First-principles data

## Zn₂GeSe₄ (I4̄2m, tetragonal), temperature: 900, bands: hse06, carriers: electrons, doping: 19
AMSET without the carriers' screening of phonons (r²SCAN's bands fitted to HSE06's, with spin-orbit coupling) results
AMSET-calculated electron mobility μ_e at 900 K: 12 cm2/V·s
AMSET electron mobility along the second-best axis at 900 K: 14 cm2/V·s
relative contribution of polar optical phonons to electron scattering in the pure crystal at 900 K: 93 %
Fröhlich scattering rate for electrons in the pristine material at 900 K: 214.8 per ps
AMSET carrier mobility at an n-type doping level of 10¹⁹ cm⁻³ and T = 900 K: 10 cm2/V·s
electrical conductivity σ calculated with AMSET for 10¹⁹ cm⁻³ electron doping at 900 K: 16 S/cm

## NiAs-type MgPo (P63/mmc)
AMSET without the carriers' screening of phonons (r²SCAN's bands fitted to HSE06's, with spin-orbit coupling) results
AMSET-calculated electron mobility μ_e at 900 K: 46 cm2/V·s
AMSET power factor at 900 K and optimal electron doping: 15.9 μW/(cm K²)
AMSET-predicted Seebeck coefficient α at 900 K for 10¹⁹ cm⁻³ electron doping: -206 μV K⁻¹
ZT at optimal n-type doping (T = 900 K, assumed κ_L): 0.66
AMSET electron mobility along the second-best axis at 900 K: 42 cm2/V·s
Fröhlich scattering rate for electrons in the pristine material at 900 K: 152.2 per ps

## ordered Sn₀.₇₅Ge₀.₂₅Se (Pm, monoclinic), temperature: 900, bands: hse06, carriers: electrons, doping: 19
AMSET without the carriers' screening of phonons (r²SCAN's bands fitted to HSE06's, with spin-orbit coupling) results
AMSET-calculated electron mobility μ_e at 900 K: 46 cm2/V·s
AMSET electron mobility along the second-best axis at 900 K: 43 cm2/V·s
relative contribution of polar optical phonons to electron scattering in the pure crystal at 900 K: 92 %
Fröhlich scattering rate for electrons in the pristine material at 900 K: 111.9 per ps
AMSET carrier mobility at an n-type doping level of 10¹⁹ cm⁻³ and T = 900 K: 44 cm2/V·s
electrical conductivity σ calculated with AMSET for 10¹⁹ cm⁻³ electron doping at 900 K: 70 S/cm

## Ga3Te2Se (Cmcm), temperature: 900, bands: hse06, carriers: electrons, doping: 19
AMSET without the carriers' screening of phonons (r²SCAN's bands fitted to HSE06's, with spin-orbit coupling) results
AMSET-calculated electron mobility μ_e at 900 K: 60 cm2/V·s
AMSET electron mobility along the second-best axis at 900 K: 65 cm2/V·s
relative contribution of polar optical phonons to electron scattering in the pure crystal at 900 K: 87 %
Fröhlich scattering rate for electrons in the pristine material at 900 K: 74.7 per ps
AMSET carrier mobility at an n-type doping level of 10¹⁹ cm⁻³ and T = 900 K: 48 cm2/V·s
electrical conductivity σ calculated with AMSET for 10¹⁹ cm⁻³ electron doping at 900 K: 77 S/cm

## Ag₃TaSe₄ (P4̄3m, cubic), temperature: 900, carriers: electrons, doping: 19
AMSET, without screening, in r²SCAN with spin-orbit coupling results
AMSET-calculated electron mobility μ_e at 900 K: 4 cm2/V·s
AMSET-predicted Seebeck coefficient α at 900 K for 10¹⁹ cm⁻³ electron doping: -543 μV K⁻¹
AMSET power factor at 900 K and optimal electron doping: 7.1 μW/(cm K²)

## SrLa2C6 (P21/c), temperature: 900, bands: hse06, carriers: electrons, doping: 19
AMSET without the carriers' screening of phonons (r²SCAN's bands fitted to HSE06's, with spin-orbit coupling) results
AMSET-calculated electron mobility μ_e at 900 K: 6 cm2/V·s
AMSET electron mobility along the second-best axis at 900 K: 4 cm2/V·s
relative contribution of polar optical phonons to electron scattering in the pure crystal at 900 K: 94 %
Fröhlich scattering rate for electrons in the pristine material at 900 K: 370.7 per ps
AMSET carrier mobility at an n-type doping level of 10¹⁹ cm⁻³ and T = 900 K: 6 cm2/V·s
electrical conductivity σ calculated with AMSET for 10¹⁹ cm⁻³ electron doping at 900 K: 10 S/cm

## Se₂S (P2₁/c, monoclinic), temperature: 900, bands: hse06, carriers: electrons, doping: 19
AMSET without the carriers' screening of phonons (r²SCAN's bands fitted to HSE06's, with spin-orbit coupling) results
AMSET-calculated electron mobility μ_e at 900 K: 2 cm2/V·s
AMSET electron mobility along the second-best axis at 900 K: 1 cm2/V·s
relative contribution of polar optical phonons to electron scattering in the pure crystal at 900 K: 83 %
Fröhlich scattering rate for electrons in the pristine material at 900 K: 388.4 per ps
AMSET carrier mobility at an n-type doping level of 10¹⁹ cm⁻³ and T = 900 K: 2 cm2/V·s
electrical conductivity σ calculated with AMSET for 10¹⁹ cm⁻³ electron doping at 900 K: 3 S/cm

## Na6LaBi3 (R-3m), temperature: 900, bands: hse06, carriers: electrons, doping: 19
AMSET without the carriers' screening of phonons (r²SCAN's bands fitted to HSE06's, with spin-orbit coupling) results
AMSET-calculated electron mobility μ_e at 900 K: 15 cm2/V·s
AMSET electron mobility along the second-best axis at 900 K: 18 cm2/V·s
relative contribution of polar optical phonons to electron scattering in the pure crystal at 900 K: 96 %
Fröhlich scattering rate for electrons in the pristine material at 900 K: 231.4 per ps
AMSET carrier mobility at an n-type doping level of 10¹⁹ cm⁻³ and T = 900 K: 15 cm2/V·s
electrical conductivity σ calculated with AMSET for 10¹⁹ cm⁻³ electron doping at 900 K: 46 S/cm